Relaxed structures from a DFT study of interstitial H near the interface of orthorhombic HfO2(100) on amorphous SiO2

They can include metastable forms and reference structures, such as a clean host or a free molecule. Learned potentials proposed many of the starting structures, and made any amorphous part.

A periodic cell (HHf50O174Si37, charge -1), relaxed in r2SCAN:
262
Lattice="11.2608 0 0 0.0512 11.2991 0 0 0 25.829" pbc="T T T"
O 8.558 5.901 -0.002
O 11.15 10.242 0.007
O 6.681 1.083 0.1
O 5.271 4.656 0.236
O 2.852 6.007 0.173
O 9.232 1.897 0.318
O 0.289 6.743 0.344
O 4.852 7.747 0.258
O 7.196 8.874 0.281
O 2.416 10.966 0.343
Hf 2.4 1.822 0.91
Hf 5.604 2.909 0.929
Hf 9.007 4.097 0.934
Hf 1.069 4.913 0.897
Hf 3.497 9.335 1.101
Hf 11.224 8.591 1.151
Hf 6.772 10.731 1.267
Hf 4.587 6.02 1.383
Hf 8.176 7.432 1.407
Hf 10.394 0.619 1.454
O 8.738 10.708 1.74
O 10.814 3.705 1.829
O 4.156 1.627 1.886
O 1.811 8.437 1.884
O 6.503 6.42 2.002
O 7.583 3.343 2.351
O 1.973 3.387 2.392
O 5.253 10.029 2.356
O 0.93 1.101 2.466
O 9.864 7.926 2.541
O 3.079 5.583 2.639
O 8.801 5.598 2.561
O 6.45 0.939 2.723
O 4.079 7.885 2.676
O 10.982 10.197 2.663
O 5.171 4.113 2.833
O 0.651 6.124 2.961
O 7.467 8.72 3.01
O 2.981 10.668 3.009
O 9.728 1.644 3.115
Hf 4.577 0.529 3.587
Hf 0.227 2.856 3.586
Hf 6.976 5.08 3.561
Hf 2.333 7.294 3.613
Hf 9.216 9.69 3.698
Hf 7.849 1.837 3.943
Hf 5.612 8.541 3.935
Hf 3.381 4.069 3.961
Hf 10.207 6.289 3.996
Hf 1.236 10.855 3.968
O 3.448 1.975 4.466
O 10.251 4.226 4.505
O 5.742 6.481 4.491
O 1.204 8.765 4.504
O 8.062 11.084 4.541
O 0.466 1.304 5.016
O 7.203 3.563 5.008
O 9.493 8.09 5.039
O 5.025 10.3 4.995
O 2.702 5.809 5.108
O 1.624 3.554 5.187
O 8.375 5.811 5.187
O 10.645 10.355 5.248
O 6.093 1.3 5.28
O 3.889 8.055 5.252
O 9.064 2.034 5.743
O 4.617 4.241 5.675
O 0.127 6.516 5.723
O 6.883 8.787 5.684
O 2.431 11.056 5.714
Hf 2.26 1.812 6.243
Hf 9.027 4.074 6.246
Hf 4.523 6.324 6.241
Hf 11.297 8.611 6.244
Hf 6.796 10.86 6.235
Hf 10.273 0.649 6.572
Hf 5.795 2.875 6.623
Hf 1.32 5.121 6.628
Hf 8.053 7.397 6.563
Hf 3.614 9.642 6.581
O 10.854 3.955 7.146
O 6.36 6.208 7.107
O 1.877 8.523 7.122
O 4.074 1.741 7.176
O 8.601 10.788 7.158
O 0.79 1.137 7.571
O 9.829 7.934 7.623
O 5.366 10.208 7.627
O 7.568 3.432 7.683
O 3.111 5.636 7.673
O 8.718 5.664 7.81
O 4.233 7.948 7.845
O 10.962 10.178 7.794
O 6.47 1.159 7.928
O 1.951 3.378 7.898
O 0.734 6.237 8.338
O 7.47 8.522 8.333
O 9.702 1.739 8.416
O 5.204 3.945 8.403
O 3.038 10.777 8.365
Hf 2.469 7.404 8.845
Hf 9.157 9.707 8.845
Hf 4.693 0.64 8.915
Hf 0.152 2.875 8.909
Hf 6.893 5.202 8.872
Hf 1.185 10.795 9.109
Hf 10.137 6.406 9.15
Hf 7.864 1.923 9.308
Hf 3.383 4.032 9.312
Hf 5.652 8.674 9.263
O 1.184 8.737 9.637
O 5.648 6.574 9.674
O 10.247 4.331 9.802
O 8.19 11.214 9.928
O 3.485 1.951 9.955
O 0.601 1.225 10.085
O 2.697 5.82 10.232
O 9.535 8.145 10.211
O 5.109 10.435 10.224
O 10.634 10.351 10.327
O 7.247 3.705 10.379
O 8.351 5.957 10.369
O 3.842 8.171 10.521
O 6.123 1.458 10.585
O 1.566 3.537 10.591
O 4.602 4.281 11.034
O 11.235 6.548 10.995
O 6.936 8.912 10.956
O 9.079 2.199 11.133
O 2.227 10.815 11.1
Hf 4.429 6.38 11.414
Hf 0.105 8.645 11.403
Hf 2.151 1.554 11.475
Hf 8.99 4.262 11.459
Hf 9.934 0.418 11.65
Hf 6.69 10.928 11.622
Hf 1.211 5.264 11.814
Hf 8.187 7.535 11.814
Hf 5.879 3.045 12.072
O 6.346 6.315 12.14
O 1.79 8.213 12.281
Hf 3.321 9.474 12.262
O 10.802 3.981 12.482
O 0.269 1.479 12.595
O 8.422 11.03 12.552
O 2.988 5.792 12.8
O 3.456 1.01 12.925
O 9.856 8.156 12.857
O 10.953 10.293 12.906
O 8.756 5.783 12.957
O 5.151 10.347 13.039
O 6.072 1.258 13.09
O 4.593 7.704 13.149
O 1.905 3.267 13.221
O 7.454 3.775 13.198
Si 0.288 2.878 13.379
O 7.264 8.225 13.533
O 4.547 3.419 13.576
Si 6.074 7.182 13.553
Si 4.772 0.503 13.739
O 0.781 5.831 13.752
Si 10.306 9.254 13.986
Si 7.806 5.121 14.12
O 2.714 9.846 14.15
Si 2.263 6.105 14.29
Si 3.161 3.494 14.356
O 6.469 5.966 14.603
O 0.313 8.704 14.812
O 11.056 2.718 14.86
O 2.875 4.869 15.148
O 9.175 9.581 15.099
O 2.538 7.417 15.166
Si 1.889 8.907 15.152
O 4.749 0.656 15.372
O 2.861 2.34 15.46
O 8.702 4.951 15.455
O 0.427 0.297 15.938
Si 11.1 1.778 16.17
Si 4.097 1.802 16.352
O 9.499 7.324 16.43
O 5.066 3.109 16.546
O 9.546 1.58 16.563
Si 9.197 8.918 16.592
Si 9.407 5.734 16.7
O 1.816 9.506 16.681
O 10.815 4.999 17.041
Si 0.582 10.459 17.118
O 0.626 2.632 17.295
O 7.518 3.019 17.318
O 7.775 9.122 17.393
O 10.432 9.661 17.363
Si 8.743 2.134 17.841
Si 6.056 3.503 17.765
O 3.671 1.355 17.862
Si 11.114 3.801 18.11
O 8.627 5.509 18.082
O 6.099 5.071 18.19
O 0.821 0.011 18.466
O 8.174 0.866 18.645
O 9.77 3.067 18.693
Si 7.104 8.868 18.875
O 5.609 2.615 19.041
Si 7.352 5.752 19.008
O 5.5 9.026 19.191
Si 4.259 1.775 19.34
O 0.744 4.316 19.329
O 7.326 7.329 19.251
O 1.424 6.845 19.74
O 7.87 9.868 19.889
Si 8.502 0.025 19.979
O 0.67 9.347 20.04
Si 0.415 10.925 19.969
O 4.65 0.445 20.147
O 10.122 11.193 20.191
O 3.349 2.619 20.396
O 7.528 5.058 20.449
Si 1.214 5.383 20.421
O 3.155 8.714 20.49
Si 1.623 8.202 20.609
Si 4.765 8.747 20.635
O 1.149 0.501 21.059
O 5.121 4.369 21.094
O 2.611 4.981 21.094
O 7.95 0.868 21.21
O 5.255 7.383 21.354
Si 3.656 3.83 21.475
O 0.149 5.528 21.635
Si 4.717 0.118 21.74
Si 6.594 4.598 21.689
O 5.196 9.872 21.723
O 1.065 7.928 22.109
O 7.235 3.234 22.248
Si 7.255 1.641 22.408
O 3.317 0.297 22.478
Si 1.767 0.752 22.525
O 5.753 1.065 22.534
Si 0.426 6.601 22.827
O 6.472 5.709 22.864
Si 5.457 6.974 22.919
O 1.679 2.283 23.015
O 3.724 3.55 23.075
O 4.04 6.704 23.628
O 1.118 11.041 23.606
O 8.126 1.335 23.741
O 10.32 6.756 23.662
O 6.162 8.173 23.774
O 1.578 6.176 23.862
Si 2.84 2.767 24.238
Si 2.782 6.948 24.659
H 2.476 1.346 24.787
O 2.571 8.478 25.143
Si 7.908 1.887 25.226
Si 5.824 8.724 25.239
Si 1.082 11.158 25.204
Si 10.104 6.42 25.254
O 4.109 2.466 25.393
O 7.427 3.403 25.466
O 1.917 3.519 25.459
O 10.592 4.765 25.468
O 5.159 10.161 25.574
O 0.477 1.275 25.809
O 9.618 7.992 25.807

A periodic cell (HHf50O174Si37, net moment 1 μB), relaxed in r2SCAN:
262
Lattice="11.2608 0 0 0.0512 11.2991 0 0 0 25.829" pbc="T T T"
O 9.639 7.995 0.014
O 11.164 10.236 0.032
O 6.686 1.111 0.127
O 2.864 6.026 0.173
O 4.913 7.651 0.215
O 9.262 1.914 0.305
O 0.332 6.773 0.335
O 7.213 8.823 0.297
O 4.847 4.149 0.426
O 2.449 10.93 0.388
Hf 2.408 1.852 0.945
Hf 9.076 4.125 0.956
Hf 1.086 4.963 0.953
Hf 3.546 9.307 1.093
Hf 11.257 8.589 1.189
Hf 6.813 10.713 1.225
Hf 4.616 5.885 1.289
Hf 10.426 0.621 1.435
Hf 5.878 2.805 1.356
Hf 8.202 7.383 1.419
O 4.228 1.598 1.78
O 10.869 3.686 1.839
O 8.754 10.701 1.759
O 6.555 6.183 1.873
O 1.857 8.425 1.895
O 0.956 1.095 2.448
O 7.678 3.326 2.421
O 2.024 3.402 2.432
O 5.342 10.056 2.386
O 8.866 5.591 2.577
O 4.159 7.888 2.647
O 9.909 7.904 2.56
O 6.476 1.02 2.71
O 3.233 5.572 2.673
O 11.002 10.199 2.671
O 5.299 3.983 3.045
O 0.733 6.102 2.95
O 7.498 8.601 3.024
O 3.032 10.668 3.018
O 9.772 1.619 3.118
Hf 4.609 0.514 3.595
Hf 0.272 2.844 3.61
Hf 7.038 5.099 3.645
Hf 2.426 7.3 3.616
Hf 9.246 9.661 3.714
Hf 7.924 1.812 4.014
Hf 3.427 4.058 4.018
Hf 10.278 6.281 4.016
Hf 5.644 8.559 3.959
Hf 1.271 10.839 3.973
O 3.485 1.955 4.453
O 10.303 4.217 4.516
O 5.8 6.494 4.478
O 1.248 8.748 4.499
O 8.066 11.053 4.524
O 0.512 1.287 5.015
O 5.05 10.318 5.011
O 7.274 3.56 5.054
O 2.739 5.807 5.119
O 9.535 8.078 5.053
O 1.674 3.536 5.214
O 8.438 5.808 5.2
O 3.926 8.052 5.24
O 10.678 10.342 5.248
O 6.151 1.297 5.298
O 4.652 4.244 5.728
O 0.173 6.507 5.732
O 6.915 8.788 5.696
O 2.455 11.039 5.719
O 9.124 2.018 5.76
Hf 2.301 1.793 6.266
Hf 9.073 4.074 6.281
Hf 4.558 6.326 6.268
Hf 0.078 8.602 6.257
Hf 6.828 10.856 6.268
Hf 10.327 0.631 6.599
Hf 8.09 7.4 6.585
Hf 3.643 9.64 6.602
Hf 5.84 2.868 6.652
Hf 1.364 5.112 6.653
O 6.402 6.195 7.104
O 1.918 8.512 7.126
O 4.117 1.724 7.177
O 10.901 3.947 7.16
O 8.643 10.779 7.156
O 0.837 1.129 7.583
O 9.87 7.928 7.631
O 5.4 10.2 7.642
O 7.617 3.422 7.705
O 3.154 5.634 7.685
O 8.755 5.66 7.817
O 4.272 7.938 7.838
O 11.004 10.17 7.8
O 6.507 1.149 7.942
O 1.992 3.371 7.912
O 0.771 6.229 8.348
O 7.505 8.517 8.337
O 9.744 1.727 8.424
O 5.244 3.927 8.423
O 3.074 10.768 8.369
Hf 4.731 0.637 8.939
Hf 0.189 2.871 8.93
Hf 6.928 5.195 8.893
Hf 2.505 7.399 8.862
Hf 9.195 9.701 8.86
Hf 1.224 10.784 9.132
Hf 10.174 6.4 9.168
Hf 7.904 1.916 9.33
Hf 3.419 4.023 9.333
Hf 5.684 8.668 9.278
O 1.21 8.726 9.642
O 5.675 6.567 9.673
O 10.275 4.325 9.811
O 8.225 11.205 9.933
O 3.514 1.945 9.966
O 0.627 1.217 10.095
O 2.721 5.813 10.241
O 9.564 8.14 10.218
O 5.132 10.428 10.239
O 10.667 10.342 10.334
O 7.274 3.7 10.391
O 8.38 5.953 10.374
O 3.87 8.165 10.511
O 6.154 1.449 10.592
O 1.595 3.528 10.601
O 4.631 4.283 11.043
O 11.26 6.54 11.008
O 6.966 8.91 10.956
O 9.109 2.193 11.141
O 2.252 10.81 11.102
Hf 4.448 6.379 11.423
Hf 0.135 8.637 11.419
Hf 2.172 1.55 11.491
Hf 9.013 4.259 11.472
Hf 6.717 10.923 11.64
Hf 9.964 0.409 11.658
Hf 1.235 5.255 11.833
Hf 8.214 7.534 11.825
Hf 5.898 3.039 12.087
O 6.366 6.328 12.14
O 1.827 8.206 12.279
Hf 3.353 9.475 12.276
O 10.818 3.977 12.493
O 0.292 1.474 12.602
O 8.451 11.025 12.558
O 3.015 5.786 12.812
O 3.482 0.996 12.924
O 9.878 8.159 12.867
O 10.985 10.288 12.909
O 8.77 5.784 12.96
O 6.098 1.256 13.1
O 4.611 7.716 13.144
O 5.183 10.344 13.055
O 1.906 3.271 13.233
O 7.466 3.779 13.203
Si 0.291 2.869 13.396
O 7.286 8.233 13.536
O 4.548 3.406 13.571
Si 6.092 7.195 13.554
Si 4.797 0.503 13.75
O 0.804 5.835 13.759
Si 10.329 9.26 13.996
Si 7.812 5.129 14.121
O 2.732 9.849 14.149
Si 2.286 6.105 14.301
Si 3.167 3.493 14.361
O 6.472 5.973 14.599
O 0.335 8.699 14.813
O 11.016 2.693 14.861
O 9.201 9.612 15.103
O 2.89 4.866 15.159
O 2.567 7.42 15.168
Si 1.91 8.906 15.153
O 4.765 0.671 15.378
O 2.842 2.325 15.443
O 8.706 4.968 15.454
O 0.401 0.297 15.957
Si 11.042 1.764 16.182
Si 4.089 1.82 16.337
O 9.498 7.354 16.406
O 5.02 3.16 16.497
O 9.487 1.558 16.58
Si 9.206 8.945 16.596
Si 9.402 5.769 16.691
O 1.839 9.512 16.675
O 10.798 5.017 17.033
Si 0.605 10.455 17.126
O 7.467 3.097 17.243
O 0.56 2.623 17.309
O 7.781 9.158 17.395
O 10.453 9.66 17.374
Si 6.011 3.602 17.696
Si 8.65 2.181 17.81
O 3.675 1.389 17.851
Si 11.048 3.809 18.1
O 6.072 5.177 18.099
O 8.614 5.577 18.073
O 0.948 11.274 18.483
O 7.983 0.978 18.646
O 9.684 3.104 18.665
Si 7.063 8.92 18.86
O 5.549 2.776 19.005
Si 7.315 5.818 18.963
O 5.448 9.068 19.151
Si 4.252 1.865 19.312
O 0.661 4.317 19.332
O 7.293 7.387 19.263
O 1.253 6.901 19.673
Si 8.412 0.107 19.932
O 7.785 9.947 19.882
Si 0.331 10.943 19.939
O 10.046 11.297 19.971
O 4.735 0.568 20.12
O 0.511 9.363 20.097
O 3.285 2.675 20.353
O 7.454 5.073 20.383
Si 1.146 5.435 20.358
O 3.064 8.737 20.376
Si 1.534 8.232 20.561
Si 4.673 8.793 20.573
O 2.615 5.111 20.913
O 0.977 0.48 21.116
O 7.979 0.905 21.244
O 5.066 4.384 21.159
O 5.173 7.44 21.316
Si 3.561 3.917 21.398
Si 4.691 0.194 21.699
Si 6.566 4.636 21.656
O 0.166 5.518 21.651
O 5.056 9.92 21.679
O 1.091 7.924 22.094
O 7.203 3.28 22.228
O 3.259 0.461 22.335
Si 7.234 1.688 22.404
Si 1.689 0.688 22.535
O 5.749 1.071 22.547
O 6.481 5.779 22.805
Si 0.45 6.611 22.82
Si 5.446 7.028 22.864
O 3.391 3.679 23
O 1.395 2.164 23.133
O 4.065 6.701 23.626
O 1.239 10.904 23.645
O 10.349 6.776 23.668
O 6.165 8.219 23.725
O 8.102 1.453 23.754
O 1.601 6.191 23.858
Si 2.525 2.864 24.109
Si 2.806 6.959 24.648
O 3.319 1.745 24.941
H 8.588 10.457 24.905
O 2.625 8.488 25.147
Si 5.856 8.677 25.226
Si 1.149 11.08 25.232
Si 7.901 1.944 25.253
Si 10.14 6.443 25.256
O 1.884 3.588 25.473
O 10.635 4.79 25.503
O 7.414 3.445 25.616
O 5.195 10.11 25.598
O 0.587 1.248 25.755
O 8.598 5.898 25.805

A periodic cell (HHf50O174Si37, charge +1), relaxed in r2SCAN:
262
Lattice="11.2608 0 0 0.0512 11.2991 0 0 0 25.829" pbc="T T T"
O 6.66 1.188 0.074
O 9.623 8.097 0.051
O 11.233 10.263 0.072
O 2.843 6.067 0.202
O 4.886 7.691 0.215
O 9.277 2.003 0.261
O 7.184 8.848 0.259
O 4.849 4.191 0.428
O 0.296 6.818 0.371
H 9.004 10.053 0.426
O 2.502 10.969 0.387
Hf 2.447 1.883 0.933
Hf 9.076 4.164 0.937
Hf 1.073 4.979 0.927
Hf 3.521 9.308 1.105
O 8.771 10.725 1.098
Hf 6.659 10.753 1.114
Hf 11.255 8.617 1.249
Hf 5.889 2.846 1.337
Hf 4.604 5.921 1.3
Hf 10.482 0.718 1.352
Hf 8.182 7.415 1.442
O 4.266 1.605 1.771
O 10.872 3.678 1.813
O 6.538 6.251 1.902
O 1.842 8.483 1.938
O 5.271 10.058 2.339
O 0.972 1.096 2.424
O 7.675 3.347 2.405
O 2.029 3.415 2.419
O 8.852 5.612 2.574
O 4.144 7.886 2.648
O 9.894 7.908 2.604
O 6.529 0.968 2.656
O 3.245 5.58 2.694
O 10.836 10.272 2.675
O 0.739 6.104 2.942
O 9.742 1.609 3.042
O 5.307 3.99 3.047
O 7.504 8.763 2.953
O 3.015 10.695 3.039
Hf 4.615 0.521 3.589
Hf 0.284 2.839 3.594
Hf 2.428 7.293 3.646
Hf 7.041 5.1 3.658
Hf 5.646 8.566 3.941
Hf 9.261 9.579 3.865
Hf 7.933 1.819 3.996
Hf 3.434 4.058 4.025
Hf 10.297 6.247 4.026
Hf 1.242 10.828 3.967
O 3.493 1.959 4.44
O 10.302 4.199 4.493
O 5.826 6.524 4.483
O 1.208 8.739 4.486
O 8.11 11.072 4.487
O 0.496 1.274 4.989
O 7.276 3.557 5.05
O 5.069 10.31 4.985
O 2.744 5.806 5.132
O 9.553 8.031 5.102
O 1.674 3.527 5.202
O 8.447 5.794 5.205
O 3.929 8.058 5.229
O 6.155 1.292 5.259
O 10.694 10.312 5.295
O 6.98 8.802 5.64
O 9.132 2.012 5.737
O 4.665 4.252 5.721
O 0.191 6.486 5.73
O 2.445 11.031 5.699
Hf 2.301 1.781 6.259
Hf 9.074 4.062 6.291
Hf 4.559 6.33 6.278
Hf 0.103 8.575 6.306
Hf 6.838 10.862 6.255
Hf 10.323 0.63 6.614
Hf 5.843 2.863 6.647
Hf 8.083 7.38 6.615
Hf 3.649 9.647 6.601
Hf 1.376 5.097 6.67
O 6.403 6.189 7.106
O 1.94 8.505 7.122
O 8.649 10.765 7.142
O 4.12 1.71 7.153
O 10.905 3.94 7.154
O 0.842 1.121 7.573
O 9.874 7.911 7.644
O 5.415 10.196 7.614
O 7.62 3.413 7.697
O 3.167 5.628 7.693
O 8.754 5.649 7.825
O 4.281 7.937 7.828
O 11.006 10.161 7.821
O 6.514 1.144 7.917
O 1.998 3.362 7.907
O 0.779 6.23 8.343
O 7.504 8.509 8.323
O 9.746 1.72 8.411
O 5.248 3.906 8.416
O 3.08 10.762 8.357
Hf 4.74 0.635 8.932
Hf 0.197 2.862 8.935
Hf 6.929 5.179 8.906
Hf 2.522 7.391 8.879
Hf 9.198 9.692 8.871
Hf 1.234 10.774 9.145
Hf 10.18 6.385 9.182
Hf 7.907 1.904 9.334
Hf 3.425 4.012 9.343
Hf 5.689 8.657 9.282
O 1.215 8.716 9.639
O 5.677 6.555 9.669
O 10.281 4.312 9.81
O 8.217 11.194 9.913
O 3.516 1.932 9.955
O 0.628 1.21 10.094
O 2.724 5.805 10.245
O 9.566 8.13 10.219
O 5.141 10.422 10.218
O 10.669 10.333 10.344
O 7.281 3.687 10.389
O 8.384 5.939 10.379
O 3.877 8.156 10.504
O 6.155 1.44 10.578
O 1.604 3.519 10.596
O 6.971 8.898 10.946
O 4.64 4.274 11.037
O 11.264 6.528 11.011
O 9.115 2.178 11.134
O 2.255 10.8 11.101
Hf 4.45 6.371 11.429
Hf 0.138 8.626 11.427
Hf 2.179 1.542 11.495
Hf 9.018 4.246 11.481
Hf 6.72 10.911 11.634
Hf 9.981 0.4 11.672
Hf 1.24 5.245 11.844
Hf 8.219 7.524 11.834
Hf 5.903 3.03 12.095
O 6.367 6.322 12.139
O 1.834 8.19 12.273
Hf 3.353 9.466 12.293
O 10.825 3.963 12.496
O 8.456 11.01 12.544
O 0.305 1.464 12.609
O 3.023 5.774 12.816
O 3.492 0.982 12.916
O 9.884 8.148 12.869
O 10.992 10.275 12.917
O 8.773 5.774 12.962
O 5.191 10.334 13.048
O 6.108 1.243 13.09
O 4.613 7.712 13.141
O 1.915 3.264 13.227
O 7.473 3.771 13.2
Si 0.302 2.859 13.406
O 7.287 8.228 13.533
O 4.553 3.394 13.567
Si 6.093 7.188 13.557
Si 4.808 0.493 13.748
O 0.813 5.824 13.763
Si 10.336 9.245 14.006
Si 7.816 5.121 14.128
O 2.731 9.837 14.154
Si 2.295 6.092 14.309
Si 3.173 3.48 14.365
O 6.473 5.965 14.598
O 0.344 8.678 14.813
O 11.036 2.687 14.872
O 9.207 9.6 15.108
O 2.897 4.851 15.162
O 2.58 7.409 15.17
Si 1.915 8.891 15.164
O 4.775 0.663 15.372
O 2.841 2.304 15.434
O 8.709 4.962 15.458
O 0.408 0.289 15.971
Si 11.044 1.754 16.195
Si 4.09 1.808 16.334
O 9.504 7.345 16.407
O 5.004 3.159 16.488
O 9.482 1.55 16.566
Si 9.211 8.934 16.605
Si 9.403 5.761 16.698
O 1.845 9.499 16.681
O 10.793 5.001 17.042
Si 0.613 10.443 17.135
O 7.453 3.089 17.213
O 0.548 2.611 17.334
O 7.786 9.145 17.401
O 10.46 9.649 17.379
Si 6.004 3.603 17.682
O 3.68 1.372 17.846
Si 8.629 2.168 17.788
Si 11.021 3.794 18.115
O 6.071 5.176 18.091
O 8.611 5.577 18.079
O 0.966 11.249 18.497
O 7.954 0.964 18.617
O 9.65 3.088 18.658
Si 7.059 8.914 18.863
O 5.546 2.779 18.994
Si 7.308 5.814 18.964
O 5.44 9.063 19.139
Si 4.254 1.862 19.302
O 7.282 7.382 19.276
O 0.598 4.307 19.371
O 1.199 6.898 19.683
O 9.982 0.016 19.939
Si 8.398 0.111 19.91
O 7.772 9.948 19.885
Si 0.314 10.941 19.942
O 4.752 0.576 20.12
O 0.468 9.361 20.132
O 3.273 2.672 20.332
O 3.035 8.737 20.327
O 7.443 5.064 20.385
Si 1.095 5.436 20.376
Si 4.641 8.785 20.544
Si 1.511 8.232 20.554
O 2.57 5.106 20.915
O 0.955 0.482 21.121
O 5.037 4.405 21.118
O 7.98 0.927 21.219
O 5.117 7.425 21.298
Si 3.54 3.921 21.368
Si 6.532 4.631 21.641
Si 4.69 0.182 21.691
O 0.133 5.538 21.686
O 5.011 9.901 21.666
O 1.126 7.925 22.107
O 7.142 3.271 22.235
O 3.263 0.487 22.323
Si 7.227 1.679 22.392
Si 1.691 0.696 22.521
O 5.765 1.015 22.563
O 6.433 5.77 22.798
Si 0.437 6.642 22.835
Si 5.401 7.019 22.84
O 3.393 3.69 22.978
O 1.398 2.166 23.138
O 4.03 6.719 23.637
O 1.268 10.903 23.642
O 8.115 1.462 23.74
O 10.342 6.867 23.689
O 6.133 8.214 23.694
O 1.561 6.205 23.903
Si 2.533 2.883 24.091
Si 2.778 6.983 24.659
O 3.349 1.788 24.939
Si 7.902 2.006 25.217
O 2.594 8.512 25.166
Si 5.834 8.677 25.187
Si 1.209 11.087 25.223
Si 10.129 6.516 25.265
O 1.889 3.614 25.457
O 10.622 4.846 25.494
O 5.189 10.139 25.543
O 7.419 3.507 25.595
O 0.634 1.271 25.721
O 8.598 5.973 25.812
